{"compound": "underdense amorphous InGaZnO4 of density 5.24 g/cm³", "system": "O atom (bonded to 4 In at 2.11 to 2.38 Å), defect-free, melt-quenched sample 2", "method": "DFT (r2SCAN)", "remark": "such values missed their lab check; a learned potential made the glass", "¹⁷O quadrupolar coupling constant C_Q [MHz]": 2.70, "asymmetry parameter of the nuclear quadrupole interaction": 0.79}